Calculated properties

PET-MAD-S 1.6 (machine-learned potential) gives SnGe2Si3N8 (space group Pm, No. 6) a shear modulus (Hill average) of 86.68 GPa, a Young's modulus (Hill average) of 222.8 GPa, a Poisson's ratio (Hill average) of 0.285, a Vickers hardness (empirical estimate) of 13.09 GPa, a longitudinal speed of sound in a polycrystal of 7.925 km/s and a transverse speed of sound in a polycrystal of 4.343 km/s.